Computed values

Compound; Space group; Method; Incompressibility [GPa]
Na6B2AsP3; R3, #146; PBEsol; 26
La2Rh3Ni; R-3m, #166; PBEsol; 146
scandium(III) selenide; R-3c, #167; PBEsol; 71
YSc6AlN8; Cmmm, #65; PBEsol; 208